Calculated properties

According to r²SCAN-L, AsPSb2Ti4 (space group P2/m) (remark: doubtful: it includes the strain energy of another functional's geometry) has an energy of formation of -0.8 eV per atom.
At the PBEsol level, Ge2SeSn2Te3 (space group Cm) shows an energy of formation of -0.2 eV per atom.